Formula & Space group & Case & Functional & Computed bandgap [eV] \\
\hline
ordered In$_{0.25}$Ga$_{0.75}$P$_{0.5}$Sb$_{0.5}$ & R3m, rhombohedral & +3% shear deformation between [11-20] and [1-100] & HSE06 hybrid DFT & 0.00 \\